Calculated properties

Q: What does RPBE give for the Al(111) (fcc)/NiSi(010) (MnP-type) contact (from bottom to top, interface supercell of 4:1 surface cells, strain no more than 2.2%, close-packed rows 14° off those of the crystal before) (remark: the same calculation in r2SCAN missed its lab check; an idealized interface)?
A: The work of adhesion between the lower Al and the upper NiSi is 2.10 J/m^2.

Q: What does r2SCAN ΔSCF give for a Zn atom (with a share of the trapped electrons; neighbours O at 1.97, 2.00 and 2.01 Å; nearest metal Zn at 2.60 Å; 3.12 Å from the defect) at an O vacancy holding one H (charge -1; as H on metal; the missing O was bonded to 1 Ga and 3 Zn; nearest metals Ga at 1.7 Å, Zn at 2.0 Å, Zn at 2.7 Å, Zn at 3.1 Å and Zn at 3.2 Å) in amorphous oxide with a metal composition of In:Ga:Zn = 1:3:6 (remark: not checked against measurements; a learned potential made the glass; it may ionize in a larger cell; metals trap two of the electrons, and in HSE06 such forms are almost never as stable as charge +1; without the cell's charged background, about 0.2 eV higher per unit of positive charge)?
A: The Zn 2p BE shift vs. mean Zn BE of the defect-free film is -0.75 eV.

Task: estimate the transition-state theory on r2SCAN+rVV10 result for one Ar atom in a-ZrO<sub>2</sub> (bottleneck of one cell, ring = 5 Zr + 5 O, d(bottleneck center–nearest atom) = 1.75 Å in the unperturbed host, guest–host d<sub>min</sub> = 2.45 Å for Ar···O) (remark: not checked against measurements; a learned potential made the glass; bonds of the glass change; a lower path may be missing; uncertain by an order of magnitude or more; a real film may be far more permeable).
Answer: log₁₀[P/(mol m⁻¹ s⁻¹ Pa⁻¹)] (that cell, dilute gas, 25 °C) -104.1, log₁₀[P/(mol m⁻¹ s⁻¹ Pa⁻¹)] (that cell, dilute gas, 200 °C) -71.0 and log₁₀[P/(mol m⁻¹ s⁻¹ Pa⁻¹)] (that cell, dilute gas, 400 °C) -54.2

Q: What does LAK on r2SCAN geometries give for an In atom (with a share of the trapped electrons; neighbours O at 2.16, 2.17, 2.20 and 2.25 Å; H at 2.32 Å; nearest metal In at 2.88 Å; 2.04 Å from the defect) at an O vacancy holding one H (charge -1; as H on metal; the missing O was bonded to 2 In, 1 Ga and 1 Zn; nearest metals Zn at 1.9 Å, In at 2.0 Å, In at 2.5 Å, Ga at 2.6 Å and Zn at 3.2 Å) in amorphous oxide with a metal composition of In:Ga:Zn = 2:1:2 (remark: such values missed their lab check, which had only other elements; a learned potential made the glass; metals trap two of the electrons, and in HSE06 such forms are almost never as stable as charge +1)?
A: The ¹¹⁵In NQCC (C_Q) is 261 MHz and the quadrupolar asymmetry is 0.42.

Q: What does LAK with a full core hole on r2SCAN geometries give for an O atom (of a hydroxyl; neighbours Ga at 1.94 Å (which has 5 O), Zn at 2.03 Å (4 O); H at 0.968 Å; 0.97 Å from the defect) at interstitial H (charge +1; as a hydroxyl; nearest metals Ga at 2.5 Å, Zn at 2.5 Å, Zn at 2.6 Å, Zn at 2.7 Å and In at 2.8 Å) in amorphous oxide with a metal composition of In:Ga:Zn = 1:1:4 (spectral broadening 1 eV, measured ZnO peak used as the energy calibration standard) (remark: such values missed their lab check; a learned potential made the glass)?
A: The O K-edge NEXAFS peak position (5th of 5) is 544.3 eV.

Task: estimate the r2SCAN with semicore states result for an O atom (bonded to 4 In at 2.15 to 2.55 Å) in amorphous In2O3 (defect-free, quenched sample 2) (remark: such values missed their lab check; a learned potential made the glass).
Answer: C_Q(¹⁷O) 2.68 MHz

Q: What does HSE06 + Boltzmann transport with a constant relaxation time give for B20 rhodium silicide [No. 198] (geometry optimized at the r²SCAN level) (remark: the same calculation in r2SCAN missed its lab check on Hall coefficients for a constant mean free path; the mean Hall coefficient's sign depends on the scattering that is assumed)?
A: The normal Hall coefficient at 295 K (low field, negative for n-type conduction) is -71.6 ×10⁻¹⁰ m³/C.

Task: estimate the r2SCAN+rVV10 result for Ga,V-codoped polar orthorhombic Hf<sub>0.5</sub>Zr<sub>0.5</sub>O<sub>2</sub> (Pca2₁) with 9.38% Ga and 9.38% V on the cation sites (zero stress, one Hf<sub>13</sub>Zr<sub>13</sub>Ga<sub>3</sub>V<sub>3</sub>O<sub>64</sub> special quasirandom structure (SQS)) (remark: not checked against measurements).
Answer: bulk modulus (Voigt–Reuss–Hill average) 165 GPa and arithmetic mean of the Voigt and Reuss shear moduli 77 GPa

Task: estimate the r2SCAN ΔSCF on r2SCAN+rVV10 geometries result for an F atom (bonded to Zn of the surface) of intact adsorbed ClF3 on clean a-InGaZnO<sub>4</sub> slab (surface coverage 0.86 nm⁻²) (remark: not checked against measurements; one small patch, and a learned potential made the glass; partly dissociated, with a bond stretched by over 18%; at best metastable, as a reacted form is lower).
Answer: ΔBE(F 1s) vs. F bonded to Cl at 1.71 Å in ClF<sub>3</sub>(g) -2.60 eV, initial-state part of the F 1s shift (relative to F bonded to Cl in gaseous ClF3, 1.71 Å from its heavy neighbour) -0.72 eV and final-state (screening) part of the F 1s shift (relative to F bonded to Cl in gaseous ClF3, 1.71 Å from its heavy neighbour) -1.88 eV

Q: What does r2SCAN-D4/SMD//B3LYP-D4 with no outer waters and a literature proton hydration energy give for the aqueous half-reaction [WO(OH)(H2O)4]²⁺ + e⁻ ⇌ [W(OH)3(H2O)3]⁺ (remark: the same calculation in ωB97M-V/SMD missed its lab check; the method's mean absolute error on like measurements is 0.26 V)?
A: The standard electrode potential vs SHE is -0.45 V.

Q: What does ωB97M-V//ωB97X-D3(BJ) give for the gas-phase reaction e + SnHI<sub>2</sub> → SnI<sub>2</sub>⁺ + H + 2e with rearrangement of the fragment ion (remark: not checked against measurements)?
A: The 0 K thermochemical threshold energy is 9.99 eV.

Task: estimate the rev-vdW-DF2//r2SCAN+rVV10 result for the reaction O-[C3H9Si]* + Hf(NMe2)4 → O-Hf(NMe2)3* + [C3H9Si]NMe2 (Hf(NMe2)4 = tetrakis(dimethylamido)hafnium) at a full inhibitor layer of (dimethylamino)trimethylsilane (bound by SiMe3(NMe2) + H* → SiC3H9* + C2H7N; 2.7 per nm²), less one molecule per cell, on amorphous MoO<sub>3</sub> with 4.1 OH/nm² (model of the native oxide on Mo) (1.46 nm² supercell) (remark: not checked against measurements; a structure isn't fully relaxed; may be too low, as electrons probably enter the slab's coarsely sampled conduction band; one patch of a glass that a learned potential made).
Answer: reaction energy from the separated reactants to the separated products -0.16 eV